Simulation summary

Compound & Space group & Case & Functional & Remark & Result & observed \\
\hline
TiHfO$_4$ & P2$_1$/m & ε$_{biax}$ = -2.4% in the (010) plane & DFT-PBE & - & lattice parameter a 5.944 Å; cell length b 3.685 Å; unit-cell parameter c 6.760 Å; volumetric mass density 7.012 g/cc; mean nearest-neighbour distance 1.898 Å; distance from titanium to the closest atom in its first coordination shell 1.744 Å & unstrained TiHfO4 (Pbcn): density = 7.21 g/cm³ \\
GaIn$_3$As$_4$ & Amm2 & pressurized to 2 GPa & DFT-PBE & - & lattice parameter a 4.246 Å; cell length b 8.506 Å; unit-cell parameter c 12.03 Å; volumetric mass density 5.458 g/cc; mean nearest-neighbour distance 2.559 Å; distance from indium to the closest atom in its first coordination shell 2.609 Å & - \\
VWZr$_2$O$_8$ & Cmmm & - & DFT-HSE06 & - & largest atomic spin magnetic moment 2.484 μB & - \\
TaSbO$_5$ & I4mm & - & PET-OMat-S+D3(BJ) (machine-learned potential) & - & lowest ω$_{opt}$(Γ) (< 0 if imaginary) -152.7 1/cm & - \\
Sn$_2$TiS$_6$ & - & sheet, in-plane ε$_{xx}$ = ε$_{yy}$ = +1.5% & DFT-PBE & - & electron affinity (EA) 5.91 eV & - \\
Al$_2$CuAgS$_4$ & I$\bar{4}$ & - & HSE03 & - & theoretical direct band gap 2.699 eV & - \\
LuSi$_2$NbO$_8$ & I$\bar{4}$m2 & - & DFT-PBEsol & - & m$_h$* (harmonic average over directions) 2.332 mₑ & - \\
ZrPtS4 & P2/m & - & HSE06@PBE & - & theoretical direct band gap 1.761 eV & - \\
antifluorite Li2Se & Fm-3m & - & HSE06@PBE & - & theoretical direct band gap 4.269 eV & - \\
Zn$_2$HgCdTe$_4$ & R3m & ε$_{biax}$ = +2.25% in the (0001) plane & DFT-PBEsol & - & theoretical band gap E$_g$ 0.21 eV & - \\
C15 Zn$_2$Zr & - & - & DFT-r2SCAN & - & density of states within about 0.2 eV of the Fermi energy 1.224 states/eV per atom & - \\
NbV$_2$TiO$_8$ & C2/m & ε$_{biax}$ = +0.5% in the (010) plane & DFT-PBE & - & lattice parameter a 9.389 Å; cell length b 5.901 Å; unit-cell parameter c 4.696 Å; volumetric mass density 4.732 g/cc; mean nearest-neighbour distance 1.961 Å; distance from vanadium to the closest atom in its first coordination shell 1.954 Å & - \\
CdTaSe$_2$ & P$\bar{6}$m2 & - & DFT-PBE & - & bulk modulus K 38 GPa & - \\
Ta$_3$LaO$_9$ & C2/m & +1% uniaxial strain parallel to [010] & DFT-r2SCAN & - & theoretical direct band gap 2.950 eV & - \\
WTiO$_5$ & Pm & - & DFT-PBEsol & - & theoretical band gap E$_g$ 1.26 eV & - \\
InB$_3$N$_4$ & Pmm2 & - & SevenNet-0 (machine-learned potential) & doubtful: it includes the strain energy of another functional's geometry & formation energy from the elements -0.22 eV/atom & - \\
WGeSi & I4mm & ε$_{biax}$ = +1% in the (001) plane & PET-OMat-S (machine-learned potential) & - & cell volume per atom 14.8 Å^3/atom & - \\
BN & P6$_3$/mmc & ε$_{biax}$ = +1% in the (0001) plane & r2SCAN+rVV10 & - & E$_{strain}$ 6.110 meV per atom; avg. in-plane stress (+ = tension) 10.72 GPa & - \\
Ti$_2$Hf$_3$N$_5$ & C2/m & ε$_{biax}$ = -1.5% in the (100) plane & PET-OMAD-S (machine-learned potential) & - & E$_{strain}$ 7.310 meV per atom; avg. in-plane stress (+ = tension) -7.267 GPa & - \\
VTiO$_4$ & I$\bar{4}$m2 & initial space group: Pmn21 & DFT-r2SCAN & doubtful: it includes the strain energy of another functional's geometry & energy difference ΔE with respect to the P21/c phase 18.63 meV per atom & - \\
Ag$_2$AuSb$_3$ & Amm2 & - & PET-OMat-S (machine-learned potential) & - & formation energy from the elements 0.15 eV/atom & - \\
LiScAs2O7 & C2 & -1.2% uniaxial strain along [100] & PET-OMAD-S (machine-learned potential) & - & E$_{strain}$ 0.538 meV per atom; σ (uniaxial, tension positive) -1.118 GPa & - \\
V6SiGe & P-6m2 & - & DFT-PBEsol & - & formation energy from the elements -0.28 eV/atom & - \\
Cu$_2$Te & Cmcm & - & DFT-r2SCAN & - & volumetric mass density 6.812 g/cc; mean nearest-neighbour distance 2.492 Å; lattice parameter a 4.183 Å; cell length b 8.071 Å; unit-cell parameter c 7.356 Å; average Te-site bond length (5 nearest neighbors) 2.522 Å & Cu2Te (hexagonal, P6/mmm): density = 7.27 g/cm³ \\
In$_2$PAs & P3m1 & with the lattice vectors of In$_2$PSb & DFT-PBEsol & - & mean nearest-neighbour distance 2.667 Å; average As-site bond length (4 nearest neighbors) 2.712 Å & - \\
BiSbSeTe$_2$ & - & sheet, in-plane ε$_{xx}$ = ε$_{yy}$ = +1% & DFT-PBE & - & mean nearest-neighbour distance 2.994 Å; separation of the outermost nuclei along the surface normal 7.139 Å; distance from antimony to the closest atom in its first coordination shell 2.943 Å; first-shell Sb bond distance (max.) 3.178 Å & - \\
MoZrSi$_4$ & P2 & - & DFT-PBEsol & - & density of states within about 0.4 eV of the Fermi energy 0.295 states/eV per atom & - \\
TiSnO$_2$S & P4/mmm & - & SevenNet-0 (machine-learned potential) & - & bulk modulus K 116 GPa & - \\
TiHfPb$_2$O$_6$ & P4mm & - & DFT-PBE & - & theoretical band gap E$_g$ 2.53 eV & - \\
TlCuAuLi & F$\bar{4}$3m & with the lattice vectors of LiAuCuAl & DFT-PBEsol & - & density of states within about 0.2 eV of the Fermi energy 0.231 states/eV per atom; average Fermi velocity 13.08 10⁵ m/s & - \\
SnSi$_5$C$_6$ & Cm & - & DFT-PBE & - & conduction-band effective mass 0.40 mₑ & - \\
NiPdSi & P$\bar{6}$2m & - & DFT (LDA) & - & lattice parameter a 6.031 Å; unit-cell parameter c 3.425 Å; volumetric mass density 8.920 g/cc; mean nearest-neighbour distance 2.332 Å & - \\